First-principles data

Crystal, Symmetry, Case, Theory, Remark, Result
tetragonal Ru2RhAl3, "P4/mmm, #123", "Au(Rh), substituted fraction x = 1/4", r2SCAN+rVV10, -, average DOS within approximately ±0.4 eV of the Fermi level 0.480 states/eV per atom
hexagonal Mg3Y3PtSi2, "P-62m, #189", -, r2SCAN, -, a 7.232 Å; c 4.245 Å
monoclinic MnAsS4, "C2/m, #12", "2D sheet, 1 layer thick", rVV10, -, cleaving energy 0.40 J/m2
TlGaO2, Ima2, -, PBEsol, -, calculated lowest direct bandgap 2.295 eV
Fr2NiCl6, Fm-3m, "(110) surface, 10.9 Å film", EV93, -, EA 5.51 eV
zincblende AlN, -, "Mn(Al), substituted fraction x = 1/27", r2SCAN, -, total spin moment per cell 4 μB; maximum atom-resolved spin moment 3.386 μB
tetragonal Y3Au2Zn, "P4/mmm, #123", "(110)-oriented surface, t_film = 5.0 Å", MGGAC, -, average DOS within approximately ±0.2 eV of the Fermi level 0.983 states/eV per atom
La2ScIr4Sb3, C222, "Pd substituting for Ir (site 1 of 3), 1 in 12", optB88-vdW, doubtful: it includes the strain energy of another functional's geometry, energy of substitution -0.74 eV
monoclinic ordered Cd0.6Hg0.4Se, "Cm, #8", "Se(i)×, pure-element reservoirs, 30-atom supercell", r2SCAN, -, ΔE_f 1.43 eV
Pd5Zn2Si, Pbam, "(100) surface, 5.4 Å film", r2SCAN, -, average DOS within approximately ±0.2 eV of the Fermi level 0.402 states/eV per atom
orthorhombic ordered ZnSe0.4Te0.6, "Imm2, #44", "Te(Se)×, pure-element reservoirs, 30-atom supercell", r2SCAN, -, ΔE_f 0.55 eV
NiAs-type TiS, -, "Br(S), substituted fraction x = 1/18", r2SCAN+SOC, -, energy of substitution 2.26 eV
hexagonal AgCuGa, "P-6m2, #187", "B(i)×, pure-element reservoirs, 36-atom supercell", r2SCAN+D3(BJ), -, ΔE_f 2.36 eV
monoclinic Mg2Zn5O7, "C2/m, #12", "Ga(Zn) (site 1 of 3), substituted fraction x = 1/15", vdW-DF2, doubtful: it includes the strain energy of another functional's geometry, energy of substitution 1.26 eV
KPbF2Br, Cmcm, "(100) surface, 5.9 Å film", PBEsol, -, ionization energy 6.42 eV
tetragonal AgCu2SbSe4, "I-42m, #121", "Si(Sb), substituted fraction x = 1/4", r2SCAN, -, a 5.814 Å; c 11.14 Å; average nearest-neighbor distance at the 4-coordinate dopant site 2.313 Å; volumetric strain based on volume per atom -2.561 %
orthorhombic ordered Hf0.5Zr0.5Si, "Pmc21, #26", -, MS-PBEl, doubtful: it includes the strain energy of another functional's geometry, energy relative to the composition-weighted average of HfSi and ZrSi in their Pnma forms 1.998 meV atom⁻¹
tetragonal Pt2Si, "I4/mmm, #139", -, PBEsol, -, average DOS within approximately ±0.4 eV of the Fermi level 0.268 states/eV per atom
hexagonal Ta2WVS8, "P-6m2, #187", -, r2SCAN+rVV10, -, spin polarisation of the electronic states near the Fermi level -15.62 %; maximum atom-resolved spin moment 1.009 μB
tetragonal CrGaAl2, "I4/mmm, #139", "Ti(Cr), substituted fraction x = 1/8", PBEsol, -, average DOS within approximately ±0.4 eV of the Fermi level 0.424 states/eV per atom; spin polarisation of the electronic states near the Fermi level 1.94 %; maximum atom-resolved spin moment 1.689 μB
Ni3PtSi4Ge4, I4/mmm, -, r2SCAN+rVV10, doubtful: it includes the strain energy of another functional's geometry, formation energy -0.26 eV/atom
Y3Pd2, R-3, "Sc substituting for Y (10-fold site), 1 in 18", optB88-vdW, doubtful: it includes the strain energy of another functional's geometry, energy of substitution 0.07 eV
cubic PtSbAs, "P213, #198", "(001)-oriented surface, t_film = 6.2 Å", r2SCAN, -, ionization energy 5.01 eV
tetragonal CaMgYZn, "P4mm, #99", "(110)-oriented surface, t_film = 12.6 Å", LDA, doubtful: it includes the strain energy of another functional's geometry, specific surface energy 0.91 J/m2
rhombohedral La2ZnCrO6, "R-3, #148", "(11-20)-oriented surface, t_film = 11.1 Å", PBEsol, -, work function φ 4.66 eV
monoclinic MoBr4, "C2/m, #12", -, r2SCAN+rVV10, -, net magnetic moment μ 0.20 μB/atom
Nb8Ir, I4/mmm, "(100) surface, 9.7 Å film", PBEsol, -, work function φ 3.86 eV
orthorhombic FeSN, "Pmn21, #31", -, HSE03, -, average volume per atom 10.4 Å^3/atom
monoclinic Mn4Fe3Ni5, "Cm, #8", "Al(Ni) (site 5 of 5), substituted fraction x = 1/15", PBEsol, "not the ground state; doubtful: the cells may be in different spin or electronic states, so their differences needn't come from the stated change", average DOS within approximately ±0.4 eV of the Fermi level 1.179 states/eV per atom; spin polarisation of the electronic states near the Fermi level -12.88 %; total spin moment per cell 7.553 μB; maximum atom-resolved spin moment 2.539 μB
CoPt5, -, "(110) film, about 8 Å thick ({100} on the underlying cubic axes), with Fe for the outermost Co", r2SCAN, -, average DOS within approximately ±0.2 eV of the Fermi level 1.001 states/eV per atom; spin polarisation of the electronic states near the Fermi level -9.69 %; maximum atom-resolved spin moment 3.447 μB
trigonal Pb2SnSTe2, "P3m1, #156", "(11-20)-oriented surface, t_film = 4.4 Å", HSE06, -, calculated electronic band gap 1.84 eV
tetragonal MoNi2Zn, "P4/mmm, #123", "(110)-oriented surface, t_film = 11.1 Å", LDA, -, work function φ 4.74 eV